Computed values

[r2SCAN] ordered K₀.₅Na₀.₅H in R3̄m: volume = 17.8 Å³/atom
[r²SCAN with independent particles and HSE06's gap, at long wavelengths] Rb(AsF₃)(BF₄) in P2₁3, gap: HSE06, wavelength: 193, thickness: 500: long-wave refractive index by independent particles = 1.42, long-wave birefringence by independent particles = 0.000
[HSE06] CsSnF3 in R3c: calculated band gap = 4.82 eV
[PBEsol] Ta3VBC3 in Cmcm: density = 12.69 g/cm³, states at Fermi level = 0.36 per eV per atom
[r2SCAN] RaGaH₃ in R3m: energy of formation = -0.24 eV/atom
[r²SCAN+rVV10] monoclinic K₂SnCl₆: net moment = 0.00 μB/atom
[r²SCAN+rVV10] NaAsTe₂ in Pc: density = 4.86 g/cm³, cohesive energy = 2.71 eV/atom
[r²SCAN+rVV10 with independent particles and r²SCAN+rVV10's gap, where absorption reaches 1 per μm] KSnAs in P6₃mc: photon energy at which absorption reaches 1 per μm = 1.39 eV